Calculated properties

According to r²SCAN, tetragonal Ta-Nb-Al compound TaNbAl₆ (#123) has a min. optical phonon freq. at Γ (imag. as negative) of -184.1 cm-1. According to PET-OMat-S (machine-learned potential), tetragonal Sc-Nb-Zn compound Sc₂NbZn (#123) (-3.6% biaxial strain in the (100) plane, other dimensions held) has a min. optical phonon freq. at Γ (imag. as negative) of 125.8 cm-1.